Calculated properties

With r²SCANh, we obtain for Zn31SnO16S16 (C2, no. 5) a theoretical E_gap of 1.50 eV.
Calculations on a (01-15)-oriented 3R-silver indium oxide surface with r²SCAN+rVV10 yield a surface energy σ of 1.19 J/m².